First-principles data

According to PBEsol on HSE06 geometries, the Pt–Sn complex (Pt_Si–Sn_Si) in Si (charge -1, spin 1/2, about C1 symmetry, nucleus: Si with 4 Si at 2.35 to 2.37 Å, 3.86 Å from the atom with the most spin) (remark: not a gapped ground state in this method; sensitive to the k-mesh; rough, as it's sensitive to the k-mesh; the isotropic part lacks core polarization) has an isotropic HFCC of ²⁹Si of -9.94 MHz and an anisotropic HF interaction constant b for ²⁹Si (defined by A∥ = a + 2b) of -1.36 MHz.

According to DD-PBE0 on HSE06 geometries, a pair made of a vanadium dopant on a Si site and the C vacancy in 4H-SiC (4H polytype, charge -2, spin 1/2, on the hexagonal site of C and the quasi-cubic site of Si, about Cs symmetry, nucleus: Si with 4 C at 1.84 to 1.92 Å, 3.26 Å from the atom with the most spin, mean of 2 alike) (remark: the isotropic part lacks core polarization) has an isotropic HFCC of ²⁹Si of -20.5 MHz and an anisotropic HF interaction constant b for ²⁹Si (defined by A∥ = a + 2b) of -0.81 MHz.